DFT results

## 4H-silicon carbide, F incorporated on the C sublattice complexed with P incorporated on the Si sublattice, ground-state configuration in each charge state
HSE06 hybrid DFT results
remark: it may have changed its form; not checked against measurements
transition level above the valence band top at -2% biaxial strain in the (001) plane (+1/0): 1.970 eV
transition level above the valence band top at +2% biaxial strain in the (001) plane (+1/0): 2.175 eV
transition level above the valence band top at -1% strain under uniaxial stress along [100] in the most favourable orientation (+1/0): 2.171 eV

## β-silicon nitride, C incorporated on the N sublattice complexed with an O interstitial, ground-state configuration in each charge state
HSE06 hybrid DFT results
remark: not checked against measurements
change in formation energy at a hydrostatic volume change of -1.5% (charge +1, Fermi level at the valence band top): 310 meV
change in formation energy at a hydrostatic volume change of +1.5% (charge +1, Fermi level at the valence band top): -309 meV
change in formation energy at -2% biaxial strain in the (001) plane (charge +1, Fermi level at the valence band top): 945 meV
change in formation energy at +2% biaxial strain in the (001) plane (charge +1, Fermi level at the valence band top): -1014 meV
change in formation energy at -1% strain under uniaxial stress along [100] in the most favourable orientation (charge +1, Fermi level at the valence band top): 103 meV
change in formation energy at +1% strain under uniaxial stress along [100] in the most favourable orientation (charge +1, Fermi level at the valence band top): -182 meV

## rutile TiO2 with 1 Zr for Ti in 8 formula units, (001) film at -2% biaxial strain, space group C2, the ideal rutile cell's axes a ≤ b
DFT-LDA results
remark: not checked against measurements; functionals disagree on whether it's polar; undoped rutile TiO2 comes out much too soft; includes local shifts around the defects
mean polar displacement of Ti along a: 0.005 Å
mean polar displacement of Ti along b: 0.005 Å
mean polar displacement of Ti along c: 0.000 Å

## the gas-phase dissociative ionization e⁻ + SnCl4(OH2) → SnCl3(OH2) + Cl⁺ + 2 e⁻
ωB97M-V//ωB97X-D3(BJ) results
remark: not checked against measurements
thermochemical threshold energy at 0 K: 16.46 eV

## thermal ALD of Mo on Mo(111) from MoCl5, then H2O, doses: 10 Pa for 2 s then 100 Pa for 10 s, with 5 s purges
a mean-field microkinetic model on r²SCAN+rVV10//rev-vdW-DF2 (worse than guessing on published processes) results
remark: this model missed its lab check; saturation is unsure, as dense layers rebuild the surface; no growth of Mo, with solid MoCl2 favoured; that may be false, as this functional puts deposition too far uphill
net Mo growth per cycle (100 °C): 0.00 atoms/nm²
net Mo growth per cycle (200 °C): 0.00 atoms/nm²

## N_O-H complex near the a-Al$_{2}$O$_{3}$/a-InGaZnO$_{4}$ interface, in the amorphous InGaZnO$_{4}$, 2.7 Å away from interface 2
HSE06 hybrid DFT results
remark: one site in one model; the glass itself may hold the carrier; includes a wider rearrangement of the stack; an unsure charge correction; its depth differs with its charge; this method missed its lab check
transition level above valence band of amorphous InGaZnO4 (+3/0): 1.99 eV

## α-quartz germanium dioxide, B incorporated on the Ge sublattice, defect charge 0, electron spin 1/2, point symmetry ~C1
HSE06 hybrid DFT results
net spin on all the B atoms: 0.00 electrons
net spin on all the Ge atoms: -0.01 electrons
net spin on all the O atoms: 1.01 electrons

## gaseous AlBr2, name: aluminium dibromide
binary-encounter-Bethe (BEB) theory on Hartree-Fock orbitals with an ωB97M-V threshold results
remark: not checked against measurements
total electron-impact ionization cross section at 10 eV: 0.254 Å²
total electron-impact ionization cross section at 12 eV: 0.685 Å²
total electron-impact ionization cross section at 15 eV: 2.65 Å²
total electron-impact ionization cross section at 20 eV: 5.68 Å²
total electron-impact ionization cross section at 30 eV: 8.96 Å²
total electron-impact ionization cross section at 50 eV: 10.9 Å²

## vitreous Ta$_{2}$O$_{5}$, one H2 molecule, at one supercell's bottleneck, ringed by 8 Ta and 8 O atoms and centred 1.5 Å from the nearest atom of the empty host, with a closest H–O contact of 1.86 Å
transition-state theory on r²SCAN+rVV10 results
remark: not checked against measurements; a learned potential made the glass; bonds of the glass change; a lower path may be missing; the top is approximate, as no saddle converged; uncertain by an order of magnitude or more; a real film may be far more permeable
log10 of the permeability in mol/(m s Pa) (that cell's, dilute gas, 25 °C): -33.8
log10 of the permeability in mol/(m s Pa) (that cell's, dilute gas, 200 °C): -26.4
log10 of the permeability in mol/(m s Pa) (that cell's, dilute gas, 400 °C): -22.6

## supported Rh_5 cluster on bare c-TaN(100) with a distorted substrate, energetically preferred flat adsorption geometry
DFT (PBEsol) results
remark: a soft, vacancy-free slab, unlike the real crystal
shortest Rh-Rh distance within the cluster: 2.59 Å
shortest distance to a surface N atom: 2.03 Å
net Bader charge on the cluster: -1.72 e
net Hirshfeld spin moment on the cluster: 0.0 μB
adhesion energy against the free cluster frozen in this shape (positive if bound): 15.13 eV

## sapphire (alumina), Ag incorporated on the Al sublattice, 1×10²⁰ cm⁻³ defects in the -2 charge state, Ag displaced from the lattice site on relaxation, without phonon–carrier scattering
HSE06 (partly with r²SCAN force constants) + T-matrix and Boltzmann transport results
remark: the same calculation in r2SCAN missed its lab check on dopants that give free carriers; the defect's scattering is probably a little low
mean phonon-defect scattering rate (2 THz): 4.6 ns⁻¹
mean phonon-defect scattering rate (3 THz): 74 ns⁻¹
mean phonon-defect scattering rate (4 THz): 360 ns⁻¹
mean phonon-defect scattering rate (6 THz): 110 ns⁻¹
mean phonon-defect scattering rate (8 THz): 170 ns⁻¹
mean phonon-defect scattering rate (12 THz): 220 ns⁻¹

## reaction HfOI$_{2}$(g) + e⁻ → HfOI⁺(g) + I(g) + 2e⁻
CCSD(T)//ωB97X-D3(BJ) results
remark: not checked against measurements
thermochemical threshold energy at 0 K: 11.00 eV

## pair of neutral Cl and Bi atoms in vacuum, spin treatment: unrestricted, state: lowest found
scalar-relativistic r²SCAN results
expectation value of S² (2.2 Å apart): 2.01

## a-HfO$_{2}$ with a surface OH coverage of 6.7 per nm², reaction O-H* + HfI4 → O-HfI3* + HI at a full inhibitor layer of aniline (bound by aniline + OH* → C6H6N* + H2O; 4.2 per nm²), 1.19 nm² slab cell, gas phase at 10 Pa
transition-state theory on HSE06-D3(BJ)//r²SCAN+rVV10 results
remark: not checked against measurements; a higher saddle may lie on the way; one patch of a glass that a learned potential made; other bonds change too; with estimated vibrations
log10 of the net rate per site in s⁻¹, ignoring competing reactions (150 °C): -19.1
log10 of the net rate per site in s⁻¹, ignoring competing reactions (250 °C): -15.9
log10 of the net rate per site in s⁻¹, ignoring competing reactions (350 °C): -13.6

## gas-phase reaction BiCl2(NMe2) → BiCl2 + NMe2
a collision-limit estimate on ωB97M-V//PBE0-D3(BJ) results
remark: not checked against measurements
log10 of an upper bound on the high-pressure rate constant in s⁻¹ (200 °C): -0.8
log10 of an upper bound on the high-pressure rate constant in s⁻¹ (300 °C): 2.6
log10 of an upper bound on the high-pressure rate constant in s⁻¹ (400 °C): 5.1

## surface reaction SiFI* → SiI* + F* on the Si-terminated IrSi(011) surface (axes b < a < c)
harmonic transition-state theory on rev-vdW-DF2 results
remark: this method missed its lab check on barriers
log10 of the forward rate constant in s⁻¹ (200 °C): 7.1
log10 of the forward rate constant in s⁻¹ (300 °C): 8.1
log10 of the forward rate constant in s⁻¹ (400 °C): 8.7

## TaC (space group Fm-3m), Mo on Ta's site
r2SCAN meta-GGA results
remark: not checked against measurements
solution energy (against bulk Mo and bulk Ta): 1.61 eV

## electron-impact ion-pair formation from gas-phase OsO$_{2}$Cl$_{2}$ giving OsOCl$_{2}$⁺ and O⁻
B2GP-PLYP-D3(BJ)//ωB97X-D3(BJ) results
remark: not checked against measurements
thermochemical threshold energy at 0 K: 12.67 eV

## free-standing ZrO$_{2}$ slab (parent phase: monoclinic P21/c, orientation: ($\bar{1}$01), cation layers: 8), 1 added O (peroxo) per side per 35 Å² cell
HSE06 on r²SCAN+rVV10 geometries results
remark: not checked against measurements; the k-mesh can miss a band edge
electron affinity (from the bulk band edge, face with the higher vacuum level): 3.78 eV
electron affinity (from the bulk band edge, face with the lower vacuum level): 2.55 eV

## one-OH-one-H-per-dimer Si(100)-(2×1) with all OH on the same side of the row, after 1.7 nm⁻² of the OH is displaced by F, surface unit cell of 1.18 nm²
r²SCAN+rVV10 results
remark: this method missed its lab check on level shifts
highest occupied level of the slab's upper half (relative to vacuum): -5.38 eV
lowest unoccupied level of the slab's upper half (relative to vacuum): -4.04 eV

## La-doped wurtzite GaN with La on 16.7% of cation sites, (0001) film, in-plane biaxial strain +3%, a single quasi-random Ga$_{40}$La$_{8}$N$_{48}$ configuration, best (lowest) unconstrained path found for reversing P in 48 f.u.
HSE06 on r²SCAN+rVV10 geometries results
remark: not checked against measurements
switching barrier: 54.2 meV per formula unit

## O interstitial in amorphous In-Zn-O (In:Zn = 5:1), at a site where it rests at charge 0 as a peroxide ion, with O bonded to Zn at 2.05 Å, In at 2.30 Å, In at 2.37 Å, and O bonded to In at 2.12 Å, In at 2.23 Å, In at 2.39 Å
HSE06 hybrid DFT results
remark: a learned potential made the glass; not checked against measurements, and a related check on crystals missed; a single hole may be bound too weakly; one site in one model; includes a lasting rearrangement of the glass
transition level below conduction band (0/-1): 0.85 eV
transition level below conduction band (-1/-2): 0.21 eV
transition level above valence band (0/-1): 1.06 eV
transition level above valence band (-1/-2): 1.70 eV

## reaction TaI5(g) + 13/8 Si2Cl6(g) + 39/8 H2(g) → TaSi2(s) + 5/4 SiI4(g) + 39/4 HCl(g)
ωB97M-V with measured sublimation enthalpies and rev-vdW-DF2's formation energy of the solid results
remark: this method missed its lab check
reaction enthalpy at 298 K: 5.09 eV

## Cl on O's site in amorphous In-Ga oxide (In:Ga = 2:1), charge +1, as a chloride ion, with Cl bonded to In at 2.50 Å, In at 2.55 Å, In at 2.58 Å
r2SCAN meta-GGA results
remark: a learned potential made the glass
highest harmonic wavenumber of the defect's atoms, with the host held: 314 cm-1
Bader charge of that Cl: -0.65 e

## CaHfO$_{3}$ (perovskite), epitaxial (001) film, -2% in-plane biaxial strain, P21/m symmetry, axes a$_{pc}$ ≤ b$_{pc}$
PBEsol on r²SCAN+rVV10 geometries results
remark: not checked against measurements
mean Born effective charge of Ca along a: 2.44 e
mean Born effective charge of Ca along b: 2.34 e
mean Born effective charge of Ca along c: 2.47 e
mean Born effective charge of Hf along a: 5.68 e
mean Born effective charge of Hf along b: 5.56 e
mean Born effective charge of Hf along c: 5.57 e

## amorphous In-Ga-Zn oxide (In:Ga:Zn = 1:1:2), O atom (bonded to 1 In, 1 Ga and 1 Zn; to 1 In, 1 Ga and 2 Zn without the defect; 2.84 Å from the defect) at an O vacancy (charge +2; the missing O was bonded to 1 In and 3 Zn; nearest metals In at 2.1 Å, Zn at 2.3 Å, Zn at 2.5 Å, Zn at 2.8 Å and Ga at 3.4 Å)
r2SCAN meta-GGA results
remark: not checked against measurements; a learned potential made the glass; without the cell's charged background, about 0.2 eV higher per unit of positive charge; with the core hole its sign may differ
initial-state O 1s binding-energy shift (relative to its element's mean in the defect-free film): 0.10 eV
initial-state O 1s binding-energy shift (relative to the same atom without the defect): -0.03 eV

## tungsten carbide (space group P$\bar{6}$m2), random distribution of O on the C sublattice, concentration 6% on the carbon sublattice, 2.9 per 100 sites overall
r²SCAN on PBEsol geometries results
density of states at the Fermi level: 0.082 states/(eV atom)

## cyclic adsorbate cyclo[CH$_{2}$CH$_{2}$CH$_{2}$CH$_{2}$CH$_{2}$CH$_{2}$] on a Rh(211) slab
optB88-vdW//rev-vdW-DF2 results
remark: the same calculation in rev-vdW-DF2 missed its lab check on binding energies
harmonic free energy of adsorption at 10 Pa (200 °C): 0.18 eV
harmonic free energy of adsorption at 10 Pa (300 °C): 0.41 eV
harmonic free energy of adsorption at 10 Pa (400 °C): 0.63 eV

## isolated Ga atom dissolved in a-SiOC (9% C, no H), charge state +2, E$_{F}$ at midgap, averaged over the lowest-energy site of each cell
PBEsol on r²SCAN geometries results
remark: not checked against measurements; the glass is a bond-switching model; charge or spin leaves the guest in some cells
solution energy (against bulk Ga): 3.31 eV
solution energy (against a free Ga atom): 0.24 eV

## Si DB backed by three N atoms near the interface of Si$_{3}$N$_{4}$ with the polar faces of GaN, 5.1 Å into the amorphous Si3N4 from interface 2, the N face, (000-1), of GaN against Si3N4, total charge 0, reaction: Si-H + H′2 → Si-H′ + HH′
HSE06 hybrid DFT results
remark: one path at one site in one model; a route with other bond changes is lower; not checked against measurements
energy of the transition state relative to the neutral passivated site alone and H2 in the gas: 3.19 eV

## the gas-phase dissociative electron attachment e⁻ + CF3CN → CF3 + CN⁻, parent molecule: trifluoroacetonitrile
CCSD(T)//ωB97X-D3(BJ) results
remark: not checked against measurements
thermochemical threshold energy at 0 K: 0.96 eV

## ZrSiO4 (space group I41/amd), interstitial B, in the lowest form on its migration path
r2SCAN meta-GGA results
remark: not checked against measurements
lowest principal value of the elastic dipole (positive if it expands the crystal) (charge +3, Fermi level at the valence band top): 2.9 eV
middle principal value of the elastic dipole (positive if it expands the crystal) (charge +3, Fermi level at the valence band top): 8.4 eV
highest principal value of the elastic dipole (positive if it expands the crystal) (charge +3, Fermi level at the valence band top): 12.1 eV